DFT results

According to PET-OMat-S (machine-learned potential), substitutional sulfur on the chlorine site in tetragonal Rb2ZrClBr5 in I4mm, No. 107 (substituted fraction x = 1/4) (remark: doubtful: the cell's symmetry or starting geometry may have kept it from a lower structure) has a substitutional energy of 2.56 eV. According to r2SCAN-L, substitutional lead on the tantalum site in α-Ta2C (substituted fraction x = 1/18) (remark: doubtful: it includes the strain energy of another functional's geometry) has a substitutional energy of 5.01 eV. At the PBEsol level, substitutional iridium on the aluminum site in chalcopyrite CuAlSe2 (substituted fraction x = 1/10) (remark: doubtful) shows a substitutional energy of 3.71 eV. According to PBEsol, substitutional indium on the cadmium site in orthorhombic Cd2HgZnSe4 in Amm2, No. 38 (substituted fraction x = 1/8) has a substitutional energy of 0.61 eV.